Computed values

[GLLB-SC] Cd5SSe5Zn (space group P3m1, #156), (0001) biaxial strain, ε = -3%: electron effective mass = 0.11 m_e
[AM05] Mn2Co2Pd2GaAl (space group P-4m2): theoretical VBM–CBM gap = 0.0 eV
[optB88-vdW] O3SZn4 (space group I-42m, #121), -0.8% strain applied along the [110] axis: orientationally averaged effective hole mass (harmonic average) = 0.504 m_e
[DFT (r2SCAN)] cubic inverse perovskite Ca3OSi: formation enthalpy = -1.6 eV per atom
[DFT (r2SCAN)] CuLiO4Sr2 (space group P4/mmm, #123): formation enthalpy = -2.2 eV per atom
[M11] BaB2O4 (space group R3c), +2% uniaxial strain along [0001]: theoretical VBM–CBM gap = 11.6 eV; vs expt.: unstrained BaB2O4 (β, R3c): band gap 6.2 eV
[DFT (PBEsol)] Ga4V (space group Im-3m, #229), in the unit cell of MnGa4: average DOS within approximately ±0.4 eV of the Fermi level = 0.836 states/eV per atom, spin polarization near the Fermi level = -14.15 %, highest spin magnetic moment among all atomic sites = 0.381 Bohr magnetons
[PBEsol+DMFT] Fe6CoMn2Ni3 (space group P4mm): long-time d-shell moment in the paramagnet (maximum over sites) = 2.073 Bohr magnetons, largest instantaneous d-electron local moment = 2.510 Bohr magnetons
[MACE-MPA-0 (machine-learned potential)] Cd3S2Se4Zn3 (space group Cm, #8) (remark: without LO-TO splitting): ω_max(Γ) = 276 cm-1
[hybrid DFT (HSE06)] PtY2 (space group Pnma, #62): average DOS within approximately ±0.4 eV of the Fermi level = 0.727 states/eV per atom
[BLYP] VRe (space group P21/m), +1.5% shear strain between [010] and [100]: average DOS within approximately ±0.2 eV of the Fermi level = 0.633 states/eV per atom, average Fermi velocity = 5.274 10⁵ m/s
[GAM] Cu2Fe (space group Fmmm, #69), +1.5% biaxial (001) strain at constant perpendicular cell length (remark: not the ground state): average DOS within approximately ±0.4 eV of the Fermi level = 1.208 states/eV per atom, highest spin magnetic moment among all atomic sites = 2.813 Bohr magnetons
[M08-SO] C2H6Cd (space group P2_1/c, #14), pressure: 2 GPa: theoretical minimum direct band gap = 6.846 eV
[hybrid DFT (HSE06)] AlPtSr2 (space group R3m, #160), +2.4% biaxial (0001) strain at constant perpendicular cell length: theoretical VBM–CBM gap = 0.0 eV
[DFT (r2SCAN)] Au3Cd4 (space group Immm, #71): formation enthalpy = -0.2 eV per atom
[DFT (r2SCAN)] Mg4O7Zn3 (space group R-3m, #166), (0001) biaxial strain, ε = -2%: orientationally averaged effective hole mass (harmonic average) = 1.218 m_e, elastic strain energy = 9.817 meV/atom, direction-averaged in-plane stress σ_ip (positive for tension) = -8.364 GPa